HSE gives the point defect Ta_Sc (next to 6 S) in Sc3GeS2 (P-3m1) (16.7% Ta substitution) an electronic density of states near the Fermi level (within about 0.4 eV) of 0.322 states/eV per atom.

HISS predicts that the point defect Hg_Ga (5-fold site) in La2ZnGa3Al4 (P-4m2) (1 out of 12) has an electronic density of states near the Fermi level (within about 0.4 eV) of 0.307 states/eV per atom.

BEEF-vdW gives the point defect Rh_Ir in Zr5Ir3 (P63/mcm) (1 out of 12) an electronic density of states near the Fermi level (within about 0.4 eV) of 0.897 states/eV per atom.

r2SCAN+rVV10 gives the point defect Na_V in A15 V3Pd (1 out of 24) an electronic density of states near the Fermi level (within about 0.4 eV) of 1.133 states/eV per atom.